Task: estimate the ωB97M-V/SMD//B3LYP-D4 with no outer waters result for the aqueous conversion of [Nb(SO4)(OH)3(H2O)2] (distorted octahedral, singlet, ligand bound by 1 sulfuryl O) to [NbO(SO4)(OH)(H2O)3] (pentagonal bipyramidal, singlet, ligand bound by 2 sulfuryl O) (balanced by liquid water; ligand, in any protonation state: sulfate) (remark: not checked against measurements).
Answer: ΔG° at 25 °C -7.2 kJ mol⁻¹

Q: What does PBEsol ΔSCF on r²SCAN+rVV10 geometries give for a surface O atom (bonded to 2 Hf, and to Mo of the adsorbate; level with the adsorbate-free surface's top heavy atom) beside intact adsorbed MoO2Cl2 on bare m-HfO2(001) surface (θ = 0.95 nm⁻²) (remark: its lab check passed, but had no case like this; the surface is metastable, as it has a lower form; partly dissociated, with a bond stretched by over 18%; at best metastable, as a reacted form is lower; a bond of the surface opens)?
A: The O 1s XPS peak position on a binding-energy scale zeroed at the adsorbate-free surface's vacuum level and calibrated with one measured line is 535.54 eV and the O 1s CLS relative to the substrate component is -0.64 eV.

Q: What does ωB97X-D3(BJ) give for gaseous Zr(NEt2)2 (name: bis(diethylamido)zirconium) (remark: a ground state's spin is unsure)?
A: The r(Zr-N) (center to ligand) is 2.010 Å and the N-Zr-N bond angle is 127 deg.

Task: estimate the DFT (r2SCAN) result for an In atom (bonded to 6 O; 2.66 Å from the defect) at interstitial H (charge +1; as a hydroxyl; nearest metals Zn at 2.4 Å, In at 2.6 Å, In at 2.7 Å, In at 2.8 Å and In at 2.8 Å) in amorphous InGaZnO4 cooled from the melt at 3 K/ps (remark: such values missed their lab check, which had only other elements; a learned potential made the glass).
Answer: ¹¹⁵In quadrupole coupling C_Q (eQV_zz/h) -178 MHz and quadrupole asymmetry parameter η 0.23

Task: estimate the HSE06 on r²SCAN+rVV10 geometries result for bilayer HfSe2 (antiparallel, AbC AcB stacking) (sites labeled bottom to top, uppercase for anions, external vertical electric field D/ε0, upward taken as positive, frozen geometry) (remark: not checked against measurements).
Answer: calculated bandgap (applied E-field = -2 V/nm) 0.988 eV, calculated bandgap (applied E-field = 0 V/nm) 1.218 eV and calculated bandgap (applied E-field = 2 V/nm) 1.077 eV

Q: What does PBEsol on r²SCAN geometries give for the model's 39 Ti atoms bonded to six N in the electrode in a stack of amorphous ZrO2 layer between (001)-oriented TiN electrodes with an additional 5.2 oxygen atoms per square nanometre (remark: atoms' shifts narrowly missed their lab check; one small model of the interface)?
A: The average Ti 2p core-level shift in the initial-state approximation, relative to the mean binding energy inside the electrode is 0.08 eV, the minimum Ti 2p initial-state CLS with respect to the average line position in the electrode interior is -0.05 eV and the highest Ti 2p binding energy shift in the initial-state approximation, relative to the average binding energy in the electrode interior is 0.21 eV.

Task: estimate the rev-vdW-DF2 result for the cyclo[C(CH3)CH2CH2CH2CHCH] surface species on molybdenum (110).
Answer: shortest interfacial H–Mo bond, adsorbate H to surface Mo 2.10 Å, shortest interfacial C–Mo bond, adsorbate C to surface Mo 2.16 Å and longest C-C bond length in the adsorbate 1.53 Å

Task: estimate the r²SCAN ΔSCF on r²SCAN+rVV10 geometries result for a Ru atom (bonded to 10 C) of intact adsorbed (2,4-dimethylpentadienyl)(ethylcyclopentadienyl)ruthenium on Ru(0001), with a quarter layer of O in hcp hollows (2×2) (coverage 0.99 per nm²) (remark: not checked against measurements; less sure for a transition metal in a compound).
Answer: core-level Ru 3d5/2 binding-energy shift (relative to Ru bonded to 10 C in gaseous Ru(EtCp)(dmpd), after adding the adsorbate-free surface's work function) 0.23 eV, initial-state part of the Ru 3d5/2 shift (relative to Ru bonded to 10 C in gaseous Ru(EtCp)(dmpd), after adding the adsorbate-free surface's work function) 2.13 eV and final-state (screening) part of the Ru 3d5/2 shift (relative to Ru bonded to 10 C in gaseous Ru(EtCp)(dmpd), after adding the adsorbate-free surface's work function) -1.90 eV

Q: What does transition-state theory with Eckart tunneling on ωB97M-V//ωB97X-D3(BJ) give for the vapor-phase ligand metathesis of MoO2Br2 with SiH(CH3)3 giving MoH(O)2Br and SiBr(CH3)3 (remark: not checked against measurements)?
A: The log10 of the per-collision reaction probability at 100 °C in the high-pressure limit is -16.7, the log10 of the per-collision reaction probability at 200 °C in the high-pressure limit is -14.4, the log10 of the per-collision reaction probability at 300 °C in the high-pressure limit is -12.9 and the log10 of the per-collision reaction probability at 400 °C in the high-pressure limit is -11.8.

Q: What does r²SCAN+rVV10 give for the tetragonal polymorph of HfO2 (P42/nmc) with titanium replacing 6.25% of the host cations (in-plane cell vectors of the polar phase's (111) plane scaled by 0% biaxial strain, own orientation of lowest energy, one special quasi-random Hf30Ti2O64 cell) (remark: not checked against measurements)?
A: The smallest of the three pseudocubic lattice parameters is 5.048 Å, the intermediate pseudocubic lattice parameter is 5.056 Å and the max(apc, bpc, cpc) is 5.198 Å.

Task: estimate the scalar-relativistic Hartree-Fock result for a neutral Ga atom interacting with a neutral W atom in vacuum (lowest electronic state found, unrestricted calculation) (remark: unlike r2SCAN's).
Answer: net number of unpaired spins at a separation of 1.6 Å 5, net number of unpaired spins at a separation of 2.2 Å 7 and net number of unpaired spins at a separation of 2.4 Å 7

Q: What does hybrid DFT (HSE06) give for the carbon interstitial adjacent to a substitutional platinum impurity (C_{i}–Pt_{Si}) in Si (charge -1, spin 1/2, about Cs symmetry, nucleus: Si with 4 Si at 2.34 to 2.36 Å, 3.24 Å from the atom with the most spin, mean of 2 alike) (remark: the isotropic part lacks core polarization)?
A: The ²⁹Si principal hyperfine coupling constant (smallest in magnitude) is -34.3 MHz, the ²⁹Si A-tensor principal component of second-largest magnitude is -35.3 MHz and the largest-magnitude principal component of A(²⁹Si) is -46.7 MHz.

Task: estimate the DLPNO-CCSD(T)/CBS//B3LYP-D4 plus ωB97M-V/SMD solvation result for the wet-etch step in which HF in water breaks the Si-Sn bond of the SiGeSn cluster model SiF3-SnH3 (3 additional explicit H₂O, etchant at 1 mol L⁻¹, associative reaction path) (remark: this method missed its lab check).
Answer: Gibbs energy ΔG of the post-reactive complex relative to the reactants at infinite separation (25 °C) -74.4 kJ mol⁻¹

Task: estimate the rev-vdW-DF2 result for Cp adsorbed on Sc/Si-terminated ScSi(010) (axes c < a < b).
Answer: sum of net atomic Bader charges over the adsorbate -0.72 e, Δφ on adsorption at 1.16 nm² per adsorbate 0.31 eV and maximum harmonic vibrational wavenumber of the adsorbate 3141 cm-1

Task: estimate the HISS result for N on O's site in amorphous In-Zn oxide (In:Zn = 1:1) (at an O site originally bonded to Zn at 1.92 Å, Zn at 1.96 Å, Zn at 2.04 Å, In at 2.21 Å, Fermi level at the conduction band minimum, against ½N2 and ½O2) (remark: a learned potential made the glass; not checked against measurements, and a related check on crystals missed; a single hole may be bound too weakly; one site in one model).
Answer: formation energy in charge state 0 4.83 eV

Q: What does hybrid DFT (HSE06) give for V_O + NH near the interface of a-SiO2 on a-InGaZnO4 (model no. 2) (in the amorphous InGaZnO4, 0.5 Å away from interface 2) (remark: one site in one model; not checked against measurements)?
A: The NH binding energy (positive = bound) vs. the free radical, charge state 0 before and after is 5.73 eV.